DFT results

Calculations on La3Ti2AlO9 in P-3m1 with PBE (remark: doubtful: the cell and its end members may not have kept one structure) yield an energy of mixing from LaAlO3 and LaTiO3 in the Pm-3m structure of 24.75 meV/atom.